{"formula": "monoclinic PtS2Se2V", "sg": "P2/m, No. 10", "xc": "LDA (VWN)", "density of states within about 0.2 eV of the Fermi level [states/eV per atom]": 0.488, "spin polarisation near the Fermi level [%]": 65.55, "largest spin moment on one atom [μB]": 1.106}
{"formula": "rhombohedral ordered HgS0.5Se0.5", "sg": "R3m, No. 160", "xc": "Stillinger-Weber (force field)", "elastic constant C44 [GPa]": 19.19, "Poisson's ratio (Hill average)": 0.340, "longitudinal speed of sound in a polycrystal [km/s]": 3.313, "transverse speed of sound in a polycrystal [km/s]": 1.631, "elastic Debye temperature [K]": 182.7}
{"formula": "tetragonal AsBInP", "sg": "P-4m2, No. 115", "xc": "PET-MAD-S 1.6 (machine-learned potential)", "volume [Å³ per atom]": 18.9}
{"formula": "tetragonal Al2NbNi", "sg": "I-4m2, No. 119", "case": "+1.5% biaxial strain in the (001) plane", "xc": "GGA-PBE", "lowest optical phonon at the zone centre (negative if imaginary) [cm⁻¹]": 125.8}